Simulation summary

amorphous phase of InGaZnO4 (270 K/ps quench), O atom (of a hydroxyl; neighbours Zn at 2.01 Å (which has 4 O), Zn at 2.06 Å (4 O), In at 2.34 Å (6 O); H at 0.968 Å; 0.97 Å from the defect) at interstitial H (charge -1; as a hydroxyl; nearest metals Zn at 2.6 Å, Zn at 2.7 Å, Zn at 2.8 Å, In at 2.9 Å and In at 3.3 Å) by HSE06 ΔSCF on r2SCAN geometries (remark: a learned potential made the glass; metals trap two of the electrons, and in HSE06 such forms are almost never as stable as charge +1; includes a lasting rearrangement of the glass; without the cell's charged background, about 0.2 eV higher per unit of positive charge) -> O 1s core-level shift (CLS) from the mean O binding energy in the pristine film 1.45 eV